DFT results

At the r²SCAN level, a vacancy of O next to interstitial H in HfZrO4 [Pc] (on the O site with 1 Hf + 2 Zr neighbours at a mean 2.11 Å, net spin 0 μB at charge -1 and 1 μB at charge -2, in a metastable form at charge -1) (remark: such values missed their lab check) shows a reorganisation energy λ for q = -1, starting at the q = -2 equilibrium geometry of 0.92 eV, a mean number of phonons emitted (Huang–Rhys factor) on relaxing in charge state -1 from the charge -2 geometry of 29, an effective phonon energy at charge -1, -1/-2 configuration coordinate of 24 meV and an effective phonon energy at charge -2, -1/-2 configuration coordinate of 24 meV.
According to r²SCAN, Pd on In's site in bixbyite In2O3 [Ia-3] (on the In site with 6 O neighbours at a mean 2.18 Å, net spin 0 μB at charge +1 and 1 μB at charge 0) (remark: one charge would lose its carrier to a band; from an extrapolated curve; such values missed their lab check) has a reorganisation energy λ for q = 0, starting at the q = +1 equilibrium geometry of 0.97 eV and a mean number of phonons emitted (Huang–Rhys factor) on relaxing in charge state 0 from the charge +1 geometry of 24.
According to DD-r2SCAN, the complex formed by interstitial fluorine and magnesium replacing silicon (Fᵢ–Mg_Si) in 4H-carborundum (on the hexagonal site of Si, net spin 0 μB at charge -1 and 1 μB at charge -2, in a metastable form at charge -1) (remark: a lower electronic state was found; one charge is never the lowest (negative U); from an extrapolated curve; such values missed their lab check) has a reorganisation energy λ for q = -2, starting at the q = -1 equilibrium geometry of 5.45 eV.
According to HSE06, interstitial iron (Feᵢ) in α-aluminium oxide [#167] (net spin 1 μB at charge +3 and 0 μB at charge +2) (remark: the spin is unsure; such values missed their lab check) has a reorganisation energy λ for q = +3, starting at the q = +2 equilibrium geometry of 1.14 eV, a mean number of phonons emitted (Huang–Rhys factor) on relaxing in charge state +3 from the charge +2 geometry of 13, an effective phonon energy at charge +3, +3/+2 configuration coordinate of 77 meV, a reorganisation energy λ for q = +2, starting at the q = +3 equilibrium geometry of 1.17 eV, a mean number of phonons emitted (Huang–Rhys factor) on relaxing in charge state +2 from the charge +3 geometry of 14 and an effective phonon energy at charge +2, +3/+2 configuration coordinate of 78 meV.
At the r²SCAN level, Cu on Y's site in cubic Y2O3 [Ia-3] (on the Y site with 6 O neighbours at a mean 2.28 Å, net spin 2 μB at charge +2 and 1 μB at charge +1) (remark: the same atoms are lower as another defect; the spin is unsure; one charge would lose its carrier to a band; from an extrapolated curve; such values missed their lab check) shows a reorganisation energy λ for q = +2, starting at the q = +1 equilibrium geometry of 0.62 eV and a mean number of phonons emitted (Huang–Rhys factor) on relaxing in charge state +2 from the charge +1 geometry of 18.
According to r²SCAN, the complex formed by a silicon vacancy and phosphorus replacing germanium (VSi–PGe) in zinc blende SiGe (an ordered alloy, net spin 1 μB at charge 0 and 2 μB at charge -1) (remark: the spin is unsure; such values missed their lab check) has a reorganisation energy λ for q = 0, starting at the q = -1 equilibrium geometry of 0.06 eV, a mean number of phonons emitted (Huang–Rhys factor) on relaxing in charge state 0 from the charge -1 geometry of 7.1, an effective phonon energy at charge 0, 0/-1 configuration coordinate of 9 meV, a reorganisation energy λ for q = -1, starting at the q = 0 equilibrium geometry of 0.11 eV, a mean number of phonons emitted (Huang–Rhys factor) on relaxing in charge state -1 from the charge 0 geometry of 11 and an effective phonon energy at charge -1, 0/-1 configuration coordinate of 10 meV.
According to DD-r2SCAN, the complex formed by an aluminum vacancy and zinc replacing aluminum (VAl–ZnAl) in wurtzite aluminium nitride [#186] (net spin 3 μB at charge +1 and 2 μB at charge 0) (remark: the same atoms are lower as another defect; the spin is unsure; may be a broken-symmetry spin state; such values missed their lab check) has a reorganisation energy λ for q = +1, starting at the q = 0 equilibrium geometry of 0.71 eV, a mean number of phonons emitted (Huang–Rhys factor) on relaxing in charge state +1 from the charge 0 geometry of 18, an effective phonon energy at charge +1, +1/0 configuration coordinate of 31 meV, a reorganisation energy λ for q = 0, starting at the q = +1 equilibrium geometry of 0.90 eV, a mean number of phonons emitted (Huang–Rhys factor) on relaxing in charge state 0 from the charge +1 geometry of 19 and an effective phonon energy at charge 0, +1/0 configuration coordinate of 41 meV.
At the HSE06 level, Mg on Si's site next to a vacancy of O in α-quartz SiO2 [P3221] (net spin 0 μB at charge 0 and 1 μB at charge -1, in a metastable form at charge -1) (remark: from an extrapolated curve; such values missed their lab check) shows a reorganisation energy λ for q = -1, starting at the q = 0 equilibrium geometry of 3.54 eV.
According to r²SCAN, Ga on Si's site next to Se on Si's site in diamond cubic Si [Fd-3m] (net spin 0 μB at charge +1 and 1 μB at charge 0) (remark: depends on the cell's size; such values missed their lab check) has a reorganisation energy λ for q = +1, starting at the q = 0 equilibrium geometry of 0.03 eV, a mean number of phonons emitted (Huang–Rhys factor) on relaxing in charge state +1 from the charge 0 geometry of 1.6, an effective phonon energy at charge +1, +1/0 configuration coordinate of 22 meV, a reorganisation energy λ for q = 0, starting at the q = +1 equilibrium geometry of 0.03 eV, a mean number of phonons emitted (Huang–Rhys factor) on relaxing in charge state 0 from the charge +1 geometry of 1.5 and an effective phonon energy at charge 0, +1/0 configuration coordinate of 20 meV.